Simulation summary

We ran HSE06 on r2SCAN geometries on a Ga atom (neighbours O at 1.82, 1.82 and 1.83 Å; H at 1.63 Å; nearest metal Zn at 2.66 Å; 1.63 Å from the defect) at interstitial H (charge -1; as H on metal; nearest metals Ga at 1.6 Å, Zn at 1.7 Å, In at 3.3 Å, Ga at 3.4 Å and In at 3.4 Å) in InGaZnO₄ (amorphous, low density, 5.24 g/cm³) (remark: such values missed their lab check; a learned potential made the glass; usually not the lowest form at this charge; the sign means little, as η is near 1) and found that its gallium-71 quadrupolar coupling C_Q is -8.0 MHz and its quadrupole asymmetry parameter η is 0.89.